Computed values

formula  method  result
0.6% Ca-doped Ag with 25 nm grains and Σ5(310) GBs  Ours   (PBE) with saddles  Ea of silver at the coverage reached on annealing 0.925 eV; solute content of the grain interiors 0.075 at%; E_seg -0.957 eV
Ag(1% Ca) alloy with 200 nm grains separated by Σ5(100) twist boundaries  Ours   (PBE) with saddles  Ea of silver at the coverage reached on annealing 0.764 eV; E_seg -0.495 eV
Ag with 0.6% Sb, 25 nm grains and Σ5(310) boundaries  VASP (PBEsol) with Borisov's relation  Ea of silver at the coverage reached on annealing 0.599 eV; solute content of the grain interiors 0.148 at%; E_seg -0.495 eV
0.15% In-doped Ag with 25 nm grains and Σ5(310) GBs  PBE saddles and defect formation energies, linear in coverage  Ea of silver at the coverage reached on annealing 0.352 eV